Calculations on the (100) surface plane of LaFeSn₃ (No. 107) (7.0 Å thick layer) with r2SCAN yield a density of states within about 0.2 eV of the Fermi level of 0.507 states/eV per atom, a spin polarisation near the Fermi level of -43.50 % and a largest spin moment on one atom of 2.750 μB.
Calculations on CaIrFeGe₂ (No. 119) with HSE06 yield a density of states within about 0.2 eV of the Fermi level of 0.323 states/eV per atom, a spin polarisation near the Fermi level of 24.42 % and a largest spin moment on one atom of 2.576 μB.
Calculations on the (0001) surface plane of Ta₃W₄Mo₂ (No. 164) (16.5 Å thick layer) with WC yield a density of states within about 0.2 eV of the Fermi level of 0.674 states/eV per atom.
With r2SCAN, we obtain for a slab cut parallel to the (100) plane of Nb₃W₄Mo₄ (approximately 14 Å thick, indexed in the ordered unit cell, with Ta on the outermost W sites) a density of states within about 0.2 eV of the Fermi level of 0.748 states/eV per atom.
Calculations on the (010) surface of Pt2B (Fddd) (8.6 Å film) with r2SCAN (remark: doubtful) yield a density of states within about 0.2 eV of the Fermi level of 0.324 states/eV per atom.
With PBEsol, we obtain for a slab cut parallel to the (10-10) plane of Ca₆AuSb₂ (~14 Å thick, indexed on the ordered crystal's axes) a density of states within about 0.2 eV of the Fermi level of 0.364 states/eV per atom.
With PBEsol, we obtain for the (10-11) surface plane of BaGa₃ (No. 194) (14.5 Å thick layer) a density of states within about 0.2 eV of the Fermi level of 0.534 states/eV per atom.
With r2SCAN+SOC, we obtain for the (110) surface plane of Pd₂Ag₂Al (No. 139) (8.2 Å thick layer) (remark: doubtful) a density of states within about 0.2 eV of the Fermi level of 0.253 states/eV per atom.
Calculations on Zr₄NiGa (No. 97) with optB88-vdW yield a density of states within about 0.2 eV of the Fermi level of 1.134 states/eV per atom.
Calculations on ZrPt₂Si₂ (No. 129) with r2SCAN-L yield a density of states within about 0.2 eV of the Fermi level of 0.428 states/eV per atom.
Calculations on the (0001) surface plane of Ag₆Al (No. 148) (7.0 Å thick layer) with PBEsol (remark: doubtful) yield a density of states within about 0.2 eV of the Fermi level of 0.355 states/eV per atom.
With r2SCAN, we obtain for the (100) surface plane of RuRhCo (No. 107) (9.2 Å thick layer) a density of states within about 0.2 eV of the Fermi level of 1.215 states/eV per atom, a spin polarisation near the Fermi level of -7.30 % and a largest spin moment on one atom of 2.027 μB.
Calculations on the (11-20) surface plane of Au₃Ag₂Sn₃ (No. 193) (8.2 Å thick layer) with r2SCAN (remark: doubtful: the cells may differ in a second way, such as a distortion that only some of them made, so their differences needn't come from the stated change) yield a density of states within about 0.2 eV of the Fermi level of 0.320 states/eV per atom.
Calculations on the (0001) surface plane of Y₄Ir₂Pd (No. 166) (15.6 Å thick layer) with vdW-DF-C09 yield a density of states within about 0.2 eV of the Fermi level of 0.588 states/eV per atom.
With LDA, we obtain for the (11-20) surface of Mo2CrRuN4 (P3m1) (5.6 Å film) a density of states within about 0.2 eV of the Fermi level of 0.631 states/eV per atom.
Calculations on the (110) surface plane of MnFeAl₂ (No. 225) (4.1 Å thick layer) with PBEsol yield a density of states within about 0.2 eV of the Fermi level of 0.644 states/eV per atom, a spin polarisation near the Fermi level of -29.76 % and a largest spin moment on one atom of 2.819 μB.
With OFR2, we obtain for La₄AgIn (No. 123) a density of states within about 0.2 eV of the Fermi level of 1.286 states/eV per atom.
Calculations on NbRu₅Al₄ (No. 123) with r2SCAN+SOC yield a density of states within about 0.2 eV of the Fermi level of 0.569 states/eV per atom.
Calculations on the (101) surface plane of VW₄Si₃ (No. 140) (8.6 Å thick layer) with HISS yield a density of states within about 0.2 eV of the Fermi level of 0.433 states/eV per atom.
Calculations on the (010) surface plane of ordered Hf₀.₅Ti₀.₅MoN₂ (No. 12) (4.3 Å thick layer) with PBEsol yield a density of states within about 0.2 eV of the Fermi level of 0.679 states/eV per atom.
With r2SCAN+rVV10+SOC, we obtain for the (110) surface plane of TiNb₄Mo₅ (No. 123) (9.0 Å thick layer) a density of states within about 0.2 eV of the Fermi level of 0.941 states/eV per atom.
With PBEsol, we obtain for Ta₄WC₅ (No. 12) a density of states within about 0.2 eV of the Fermi level of 0.328 states/eV per atom, a shear modulus (Hill average) of 226.3 GPa, a Young's modulus (Hill average) of 558.9 GPa, a Poisson's ratio (Hill average) of 0.235, a longitudinal speed of sound in a polycrystal of 6.625 km/s and a transverse speed of sound in a polycrystal of 3.899 km/s.
Calculations on MgGa₂ (No. 194) with r2SCAN yield a density of states within about 0.2 eV of the Fermi level of 0.228 states/eV per atom.
With PBEsol, we obtain for the (010) surface plane of Sc₆SiSe₃S₂ (No. 12) (16.8 Å thick layer) a density of states within about 0.2 eV of the Fermi level of 0.535 states/eV per atom.